Computed values

At the HSE06 ΔSCF on r²SCAN+rVV10 geometries level, a surface Mg atom (bonded to 3 F and 2 O, and to O of the adsorbate; 0.6 Å below the adsorbate-free surface's top heavy atom; one of 3 alike) beside adsorbed atomic O on fluorinated MgO(111), with 13.1 bridging F per nm² (coverage = 1.09/nm2) (remark: its lab check passed, but had no case like this; a bond of the surface opens) shows a Mg 2p3/2 chemical shift referenced to the substrate's own Mg 2p3/2 line of 1.07 eV.

According to r²SCAN ΔSCF on r²SCAN+rVV10 geometries, a Mg atom (in C5H5Mg; bonded to 3 C, and to 3 O of the surface) of reacted MgCp2 (split into C5H5Mg (on O and Zn) and C5H5 (on In)) on bare a-InGaZnO4 (coverage = 0.86/nm2) (remark: not checked against measurements; one small patch, and a learned potential made the glass; other products may be lower) has a core-level Mg 2p3/2 binding-energy shift (relative to Mg bonded to 10 C in gaseous MgCp2) of -0.59 eV, an initial-state part of the Mg 2p3/2 shift (relative to Mg bonded to 10 C in gaseous MgCp2) of 0.46 eV and a final-state (screening) part of the Mg 2p3/2 shift (relative to Mg bonded to 10 C in gaseous MgCp2) of -1.05 eV.

At the HSE06 ΔSCF on r²SCAN+rVV10 geometries level, a Mg atom (in H2MgN; bonded to N, and to 2 O of the surface) of the adsorbed product of the step O-Mg(C5H5)* + NH3 → O-Mg(NH2)* + CpH (earlier: MgCp2 binds at O-H and loses Cp as CpH) on α-cristobalite SiO2(101) with 4.9 single silanols per nm² (coverage 0.61 per nm²) (remark: not checked against measurements; the product may have lower forms) shows a core-level Mg 2p3/2 binding-energy shift (relative to Mg bonded to 10 C in gaseous MgCp2) of -0.16 eV.